Compound & Symmetry & Functional & Result \\
\hline
La₃RuIn & P6₃/mmc & r2SCAN, harmonic & lowest zone-centre optical mode frequency calculated with r2SCAN (negative if imaginary) 13 cm^-1; highest zone-centre mode frequency from r²SCAN, neglecting LO–TO splitting 160 cm^-1; lowest cell-doubling phonon frequency (r2SCAN, negative if imaginary) 17 cm^-1; softest unstable phonon frequency calculated with the r2SCAN functional (negative, or 0 if there is none) 0 cm^-1; r²SCAN maximum phonon frequency ω_max 160 cm^-1; r2SCAN phonon frequency averaged over all modes 82 cm^-1 \\
Ba₂Sn₂Bi & Cmmm & r2SCAN, harmonic & lowest zone-centre optical mode frequency calculated with r2SCAN (negative if imaginary) 35 cm^-1; highest zone-centre mode frequency from r²SCAN, neglecting LO–TO splitting 165 cm^-1; lowest cell-doubling phonon frequency (r2SCAN, negative if imaginary) 15 cm^-1; softest unstable phonon frequency calculated with the r2SCAN functional (negative, or 0 if there is none) 0 cm^-1; r²SCAN maximum phonon frequency ω_max 165 cm^-1; r2SCAN phonon frequency averaged over all modes 76 cm^-1 \\
RbSc2F7 & Cmmm & r2SCAN+rVV10, harmonic & lowest zone-centre optical mode frequency calculated with r2SCAN (negative if imaginary) 71 cm^-1; highest zone-centre mode frequency from r²SCAN, neglecting LO–TO splitting 541 cm^-1; lowest cell-doubling phonon frequency (r2SCAN, negative if imaginary) -21 cm^-1; softest unstable phonon frequency calculated with the r2SCAN functional (negative, or 0 if there is none) -21 cm^-1; r²SCAN maximum phonon frequency ω_max 634 cm^-1 \\
In2GeTe & I-42d & r2SCAN+rVV10, harmonic & lowest zone-centre optical mode frequency calculated with r2SCAN (negative if imaginary) 39 cm^-1; highest zone-centre mode frequency from r²SCAN, neglecting LO–TO splitting 247 cm^-1; lowest cell-doubling phonon frequency (r2SCAN, negative if imaginary) 31 cm^-1; softest unstable phonon frequency calculated with the r2SCAN functional (negative, or 0 if there is none) 0 cm^-1; r²SCAN maximum phonon frequency ω_max 247 cm^-1; r2SCAN phonon frequency averaged over all modes 123 cm^-1 \\
FeB-type TiSi & Pnma & r2SCAN, harmonic & lowest zone-centre optical mode frequency calculated with r2SCAN (negative if imaginary) 174 cm^-1; highest zone-centre mode frequency from r²SCAN, neglecting LO–TO splitting 464 cm^-1; lowest cell-doubling phonon frequency (r2SCAN, negative if imaginary) 115 cm^-1; softest unstable phonon frequency calculated with the r2SCAN functional (negative, or 0 if there is none) 0 cm^-1; r²SCAN maximum phonon frequency ω_max 465 cm^-1; r2SCAN phonon frequency averaged over all modes 297 cm^-1 \\
HfVSi & P4/nmm & r2SCAN, harmonic & lowest zone-centre optical mode frequency calculated with r2SCAN (negative if imaginary) 116 cm^-1; highest zone-centre mode frequency from r²SCAN, neglecting LO–TO splitting 395 cm^-1; lowest cell-doubling phonon frequency (r2SCAN, negative if imaginary) 79 cm^-1; softest unstable phonon frequency calculated with the r2SCAN functional (negative, or 0 if there is none) 0 cm^-1; r²SCAN maximum phonon frequency ω_max 396 cm^-1; r2SCAN phonon frequency averaged over all modes 245 cm^-1 \\
NiSnSb & Pmn21 & r2SCAN, harmonic & lowest zone-centre optical mode frequency calculated with r2SCAN (negative if imaginary) 84 cm^-1; highest zone-centre mode frequency from r²SCAN, neglecting LO–TO splitting 239 cm^-1; lowest cell-doubling phonon frequency (r2SCAN, negative if imaginary) 40 cm^-1; softest unstable phonon frequency calculated with the r2SCAN functional (negative, or 0 if there is none) 0 cm^-1; r²SCAN maximum phonon frequency ω_max 239 cm^-1; r2SCAN phonon frequency averaged over all modes 141 cm^-1 \\
Sr₂Ga₃ & Cmcm & r2SCAN, harmonic & lowest zone-centre optical mode frequency calculated with r2SCAN (negative if imaginary) 50 cm^-1; highest zone-centre mode frequency from r²SCAN, neglecting LO–TO splitting 221 cm^-1; lowest cell-doubling phonon frequency (r2SCAN, negative if imaginary) 26 cm^-1; softest unstable phonon frequency calculated with the r2SCAN functional (negative, or 0 if there is none) 0 cm^-1; r²SCAN maximum phonon frequency ω_max 222 cm^-1; r2SCAN phonon frequency averaged over all modes 115 cm^-1 \\